Simulation summary

We ran DFT (r2SCAN) on LaRuSn3 in I4mm and found that its Bader volume averaged over La sites is 24.7 Å3, its Bader volume averaged over Ru sites is 23.1 Å3 and its Bader volume averaged over Sn sites is 26.0 Å3.

When cubic Cs₂LaGaCl₆ in Fm3̄m is calculated with r2SCAN+rVV10, the Bader volume averaged over Cs sites is 43.3 Å3, the Bader volume averaged over La sites is 20.1 Å3, the Bader volume averaged over Ga sites is 20.7 Å3 and the Bader volume averaged over Cl sites is 36.7 Å3.

When monoclinic LiV₂I₆ in C2 is calculated with r2SCAN+U+rVV10, the Bader volume averaged over Li sites is 4.0 Å3, the Bader volume averaged over V sites is 12.4 Å3 and the Bader volume averaged over I sites is 43.8 Å3.

We ran DFT (r2SCAN) on orthorhombic Ti₂Si₃ in Fmmm and found that its Bader volume averaged over Ti sites is 10.3 Å3 and its Bader volume averaged over Si sites is 17.5 Å3.